DFT results

PBEsol gives the band of the bend of OH bonded to Si (mixed with the Si-O stretch of OH bonded to Si; the lower in wavenumber of 2 such; one mode per cell) at the reacting site after the step O-H* + SiMe3(OEt) → O-SiMe2(OEt)* + CH4 on α-cristobalite SiO$_2$(101) with a single-silanol density of 4.9 nm⁻² (1.6 nm² cell) (remark: not checked against measurements; the product may have lower forms; rough, from few k-points) an infrared intensity per cell, sum of the two in-plane polarizations of 15 km/mol.